H/O/TiN(111) with a full O layer on the next-layer N sites and an H:O ratio of 1:3, H sitting on O, reaction Ru(tmm)(CO)3 → Ru(tmm)(CO)2* + CO (Ru(tmm)(CO)3 = tricarbonyl(trimethylenemethane)ruthenium) at a full inhibitor layer of 3-hexyne (bound by hexyne + H* → C6H11*; 3.1 per nm²), less one molecule per cell,, slab cell with a surface area of 1.62 nm² by optB88-vdW//r²SCAN+rVV10 (remark: not checked against measurements; a spectator ligand has slipped on or left its metal) -> ΔE_r for non-interacting reactants going to non-interacting products 2.44 eV
a-SiO2 (4.1 OH/nm²), reaction O-H* + MoO2Cl2 → O-MoO2Cl* + HCl at a full inhibitor layer of (dimethylamino)dimethyl(octyl)silane (bound by SiMe2(nOct)(NMe2) + H* → SiC10H23* + C2H7N; 2.8 per nm²), slab cell with a surface area of 1.45 nm² by rev-vdW-DF2//r²SCAN+rVV10 (remark: not checked against measurements; one patch of a glass that a learned potential made; the slab has a lower form) -> reaction energy from the separated reactants to the adsorbed products 1.27 eV
a-HfO2 (6.7 OH/nm²), reaction [C6H5FN]* + HfCl4 → Cl* + [C6H5FN]HfCl3 at a full inhibitor layer of FC6H4NH2 (bound by FC6H4NH2 + OH* → C6H5NF* + H2O; 3.3 per nm²), slab cell with a surface area of 1.19 nm² by optB88-vdW//r²SCAN+rVV10 (remark: not checked against measurements; in the adsorbed product the ligand only bridges to the surface; one patch of a glass that a learned potential made) -> reaction energy from the separated reactants to the adsorbed products -0.59 eV